Simulation summary

With PBEsol, we obtain for Ni substituting for Cu in Cu2CdSnTe4 in I-42m (1 in 8) a calculated energy gap between occupied and unoccupied states of 0.000 eV.

With HISS, we obtain for a (11-20) film of SrAlSiH (t ≈ 8 Å, outermost H atoms replaced with F) a conduction band minimum below the vacuum level of 3.01 eV.

Calculations on the (10-11) surface of rhombohedral Rh4Cu in R-3m (4.6 Å thick film) with HSE06 (remark: doubtful: it includes the strain energy of another functional's geometry) yield a surface energy γ of 2.35 J m-2.

With rVV10, we obtain for monoclinic TiMoSe4 in Cm a density of states within about 0.4 eV of the Fermi energy of 0.655 states/eV per atom.

With r2SCAN, we obtain for the (100) surface of orthorhombic Cu2GeSe2Te in Imm2 (8.1 Å thick film) a surface energy γ of 0.35 J m-2.

With r2SCAN, we obtain for a Cd_In center (site 3 of 4) in trigonal In2AlPSb2 in P3m1 (1-in-16 replacement) (remark: doubtful) a total magnetic moment per cell of 0.415 μB and a largest atomic spin magnetic moment of 0.043 μB.

With r2SCAN, we obtain for a neutral V_Ti center in cubic rubidium hexafluorotitanate (simulation box of 36 atoms) an average outward relaxation of the first-neighbor shell around the defect of -0.175 Å and a largest displacement of a host atom of 1.346 Å.

With evGW0@r²SCAN, we obtain for trigonal InSiTe3 in P-31m a calculated largest E_g near the Fermi energy of 0.952 eV and a calculated energy gap between occupied and unoccupied states of 0.952 eV.

With LDA, we obtain for a neutral Al-on-Ga antisite in Zr6GaAl in P-6m2 (48-atom cell, from the pure elements) (remark: doubtful: it includes the strain energy of another functional's geometry) a formation energy E_f of 0.11 eV.

With HSE06, we obtain for orthorhombic In2Sn5 in Immm a calculated E_gap of 0.00 eV.

Calculations on the (100) surface of SrZn2InGa in I4mm (4.4 Å film) with BEEF-vdW yield a work function φ of 3.60 eV.

Calculations on a Zn_Cu center in tetragonal AuCuIn in I4mm (1-in-9 replacement) with r2SCAN yield a substitution energy E_sub of -0.12 eV.